With PBE0-D3(BJ)//ωB97X-D3(BJ), we obtain for gaseous CoO(OH) (name: hydroxooxocobalt) (remark: not checked against measurements) a vertical electron affinity of 2.17 eV, an adiabatic electron affinity of 2.22 eV and an anion vertical detachment energy of 2.33 eV.

Calculations on nitrogen substituting for oxygen in amorphous indium gallium zinc oxide (In:Ga:Zn = 3:1:1) (charge +1, as N bonded to an O, with O bonded to Zn at 2.06 Å, In at 2.19 Å, and N bonded to Ga at 1.91 Å, Ga at 1.95 Å, In at 2.38 Å) with r2SCAN (remark: a learned potential made the glass) yield a O-N bond length of 1.524 Å, a highest harmonic wavenumber of the defect's atoms, with the host held of 766 cm-1, a Bader charge of that O of -0.88 e and a Bader charge of that N of -0.91 e.

With scalar-relativistic r2SCAN, we obtain for an isolated system of one neutral phosphorus atom and one neutral molybdenum atom (different orbitals for different spins, lowest state found) a net number of unpaired spins (1.8 Å apart) of 3.

Calculations on a Zn atom (with a share of the trapped electrons; neighbours O at 2.05, 2.07 and 2.09 Å; nearest metal Ga at 2.49 Å; 3.54 Å from the defect) at an O vacancy (charge 0; the missing O was bonded to 2 Ga and 1 Zn; nearest metals Ga at 2.3 Å, Zn at 2.7 Å, Ga at 3.1 Å, Ga at 3.2 Å and Zn at 3.5 Å) in amorphous InGaZnO4 with LAK ΔSCF on r2SCAN geometries (remark: not checked against measurements; a learned potential made the glass; includes a lasting rearrangement of the glass) yield a core-level Zn 2p binding-energy shift (relative to its element's mean in the defect-free film) of 0.10 eV.

Calculations on an In atom (bonded to 5 O; 3.32 Å from the defect) at interstitial H (charge -1; as H on metal; nearest metals In at 1.9 Å, In at 2.0 Å, Zn at 3.1 Å, Zn at 3.2 Å and In at 3.3 Å) in amorphous In-Ga-Zn oxide (In:Ga:Zn = 2:1:2) with r2SCAN (remark: not checked against measurements; a learned potential made the glass; the structure isn't a minimum in HSE06; usually not the lowest form at this charge; without the cell's charged background, about 0.2 eV higher per unit of positive charge; with the core hole its sign may differ) yield an initial-state In 1s binding-energy shift (relative to its element's mean in the defect-free film) of 0.06 eV and an initial-state In 1s binding-energy shift (relative to the same atom without the defect) of 0.06 eV.

With r2SCAN+rVV10, we obtain for monoclinic (P21/c) ZrO2 with N on 3.12% of the anion sites and H on 3.12% of the anion sites (supercell of Zr32O60N2H2, σ_ij = 0 for all components) an effective coordination number of H of 2.9 and a mean bond length of H of 2.169 Å.

With transition-state theory on ωB97M-V//r2SCAN+rVV10, we obtain for the reaction GeH2(g) + H* → GeH3* (insertion in a surface bond) at a surface Si atom that is rebonded to a step on hydrogen-terminated Si(001)-2×1 surface with SB steps in the rebonded configuration (A = 4.73 nm² per surface cell) (remark: not checked against measurements) a log10 of the rate constant of crossing the barrier in s⁻¹ (from the adsorbed state, 1000 °C) of 11.1.

Calculations on a free-standing (100) film of 6 cation layers cut from polar orthorhombic (Pca21) Hf0.5Zr0.5O2 (polar axis c, Hf and Zr in alternate planes, with 1 H2O taken up on each face per 26 Å² cell) with r2SCAN on r2SCAN+rVV10 geometries (remark: not checked against measurements; sensitive to the arrangement of H) yield a vacuum level at the polarization's positive face minus that at its negative face of -0.21 eV.

Calculations on the reaction Ge (adatom) + Si (top layer) → Ge (top layer) + Si (adatom) (an adatom's exchange into the top layer) on clean Si(001)-2×1, strained by +3.0% in its plane (2.51 nm² cell) with transition-state theory on HSE06-D3(BJ)//r2SCAN+rVV10 (remark: not checked against measurements; a bare dimer is flat rather than buckled in some state; on this stretched face a flat dimer may be lower) yield a log10 of the rate constant of crossing the barrier in s⁻¹ (from the start of the path, 400 °C) of 2.2, a log10 of the rate constant of crossing the barrier in s⁻¹ (from the start of the path, 600 °C) of 4.7, a log10 of the rate constant of crossing the barrier in s⁻¹ (from the start of the path, 800 °C) of 6.2 and a log10 of the rate constant of crossing the barrier in s⁻¹ (from the start of the path, 1000 °C) of 7.3.

Calculations on the dissociation of gaseous Ti(NH2)3 into Ti(NH2)2 and NH2 with CCSD(T)//ωB97X-D3(BJ) (remark: not checked against measurements) yield a bond dissociation energy at 0 K of 4.25 eV.

With ωB97X-D3(BJ), we obtain for the product complex of the gas-phase ligand exchange Ta((CH3)3CN)(N(CH3)2)3 + AlH3 → TaH((CH3)3CN)(N(CH3)2)2 + AlH2(N(CH3)2) (spin singlet) a Ta-N distance (bond that the reaction breaks) of 2.26 Å, a Ta-N Mayer bond order (bond that the reaction breaks) of 0.49, a Al-H distance (bond that the reaction breaks) of 3.85 Å, a Al-H Mayer bond order (bond that the reaction breaks) of 0.00, a Ta-H distance (bond that the reaction forms) of 1.81 Å and a Ta-H Mayer bond order (bond that the reaction forms) of 1.00.

Calculations on the gas-phase reaction ZrCl3(NEtMe) → ZrHCl3 + MeN=CHMe with PBE0-D3(BJ) (remark: not checked against measurements; the saddle lies below the separated products) yield an activation enthalpy at 298 K (one step) of 170.1 kJ/mol and an activation entropy at 298 K and 1 bar (one step) of -13 J/(mol K).

Calculations on Pt on Si's site in β-Si3N4 (space group P63/m) (charge -1, spin 1/2, about C1 symmetry, nucleus: N with 2 Si at 1.66 to 1.67 Å and 1 Pt at 1.97 Å, 1.97 Å from the atom with the most spin) with r2SCAN on HSE06 geometries (remark: in a test radical the isotropic part was over 25% off the all-electron value) yield an isotropic ¹⁴N hyperfine coupling a of 5.52 MHz and an axial ¹⁴N hyperfine coupling b (A∥ = a + 2b) of 3.17 MHz.

Calculations on Mo(C6H6)2 adsorbed on a full inhibitor layer of acetic acid (bound by AcOH + OH* → C2H3O2* + H2O; 3.4 per nm²) on a-SiO2 (4.1 OH/nm²) (A = 1.45 nm² per cell) with transition-state theory on optB88-vdW//r2SCAN+rVV10 (remark: not checked against measurements; a structure isn't fully relaxed; one patch of a glass that a learned potential made; the slab has a lower form; with estimated vibrations) yield a Arrhenius activation energy of molecular desorption (250 °C) of 0.79 eV, a log10 of the rate constant of molecular desorption in s⁻¹ (150 °C) of 7.0, a log10 of the rate constant of molecular desorption in s⁻¹ (250 °C) of 8.8 and a log10 of the rate constant of molecular desorption in s⁻¹ (350 °C) of 10.0.

Calculations on the gas-phase reaction Si(vinyl)(NMe2)3 → Si(NMe2)3 + vinyl with a collision-limit estimate on PBE0-D3(BJ) (remark: not checked against measurements) yield a log10 of an upper bound on the high-pressure rate constant in s⁻¹ (200 °C) of -24.6, a log10 of an upper bound on the high-pressure rate constant in s⁻¹ (300 °C) of -16.9 and a log10 of an upper bound on the high-pressure rate constant in s⁻¹ (400 °C) of -11.4.

Calculations on a near-interface Ge dangling bond with two Si and one Ge back-bonds at SiO2 on strain-relaxed Si0.25Ge0.75(001) (0.9 Å into the Si0.25Ge0.75 from interface 1, total charge 0, reaction: Ge-H → bare Ge + H in a nearby bond) with HISS + transition-state theory with a kT/h prefactor (remark: one path at one site in one model; the products have a lower arrangement; the same calculation in HSE06 missed its lab check) yield a log10 of the zero-point-corrected reverse rate per second (at 125 °C) of 7.8 and a log10 of the zero-point-corrected reverse rate per second (at 400 °C) of 10.1.

Calculations on the insertion HfCl4(g) + SiF2(g) → Hf(SiClF2)Cl3(g) with ωB97X-D3(BJ) yield a transition-state entropy at 298 K and 1 bar (relative to the separated reactants, singlet path, step 1 of 2) of -167.0 J/(mol K) and a zero-point contribution to the transition-state enthalpy (relative to the separated reactants, singlet path, step 1 of 2) of 3.7 kJ/mol.

Calculations on Y-doped wurtzite Al0.75Sc0.25N with Y on 16.7% of cation sites ((0001)-oriented film at +3% biaxial strain, single Al28Sc12Y8N48 special quasirandom structure, lowest unconstrained polarization-switching path found for 48 formula units) with r2SCAN (remark: not checked against measurements) yield a switching barrier of 32.0 meV per formula unit.

With B2GP-PLYP-D3(BJ)//ωB97X-D3(BJ), we obtain for the gas-phase ion-pair formation e⁻ + SnCl2(SMe2) → SnCl(SMe2)⁺ + Cl⁻ + e⁻ (remark: not checked against measurements) a thermochemical threshold energy at 0 K of 6.64 eV.

Calculations on initially bare MgO(100), after adsorbing 17.0 HF per nm² (1.41 nm² cell) with HSE06//r2SCAN+rVV10 (remark: a rebuilt layer, which a real surface needn't reach) yield a shift of the vacuum level from the unmodified surface (against the potential deep in the slab) of 2.44 eV.

Calculations on CH3NH* dissociation to CH2NH* and H* on NiSi(010) with mixed Ni/Si termination (indexed with b < a < c) with rev-vdW-DF2 (remark: not checked against measurements) yield a reaction energy (each species adsorbed separately) of -0.31 eV.

Calculations on the reaction MoO2Cl2(g) + 3 SiH4(g) → Mo(s) + SiCl2(g) + 2 SiO(g) + 6 H2(g) with CCSD(T) with measured sublimation enthalpies yield a reaction enthalpy at 298 K of 1.80 eV.

With r2SCAN, we obtain for polar orthorhombic HfO2 (space group Pca2_1) with 6.25% of the cations replaced by La and 3.12% by Mo (unstressed, one Hf29La2MoO64 special quasi-random structure, single-domain, long axis labelled 1, positive 3 along the polarization relative to the fluorite parent phase) (remark: not checked against measurements) an elastic constant C44 of 88 GPa, an elastic constant C55 of 74 GPa and an elastic constant C66 of 115 GPa.

Calculations on the gas-phase reaction ZnI2 + H2S → ZnI(SH) + HI with transition-state theory on PBE0-D3(BJ) (remark: not checked against measurements; the saddle lies below the separated products; the barrier from the reactants' complex may be much higher) yield a log10 of the rate per molecule in s⁻¹ under 100 Pa of the co-reactant (200 °C) of -0.8, a log10 of the rate per molecule in s⁻¹ under 100 Pa of the co-reactant (300 °C) of 0.1 and a log10 of the rate per molecule in s⁻¹ under 100 Pa of the co-reactant (400 °C) of 0.7.